Computed values

Co5ZnB2 (space group I4/mcm) / r²SCAN (remark: the magnetic order is undecided) / maximum local moment m_max: 1.27 Bohr magnetons / magnetization: 0.86 T / absolute spin polarisation at the Fermi level: 60 % / magnetic energy difference ΔE = E_other − EFM (lowest-energy other order): 2 meV per magnetic atom
triclinic V5O12 (space group P-1) / r²SCAN (remark: the magnetic order is undecided) / maximum local moment m_max: 0.58 Bohr magnetons / magnetization: 0.05 T / magnetic energy difference ΔE = E_other − EFM (lowest-energy other order): 1 meV per magnetic atom